Calculations on Bi2SSeTe [Pm] with HSE06+D3(BJ) yield a calculated band gap Eg of 0.77 eV.
With LAK, we obtain for Sn5S2SeTe2 [I4mm] a reflectance at 589 nm of 50.77 %, a refractive index at 589 nm of 3.892, a k at 589 nm of 2.773, a refractive index at 193 nm of 0.903 and a k at 193 nm of 1.854.
Calculations on AgCuHgZrS4 [I-4] with PET-OMAD-S (machine-learned potential) (remark: without LO-TO splitting) yield a highest phonon wavenumber at q = 0 (without LO–TO splitting) of 361 cm^-1.
With r2SCAN meta-GGA, we obtain for SrMgPd2Si2 [P-3m1] a formation enthalpy of -0.70 eV per atom.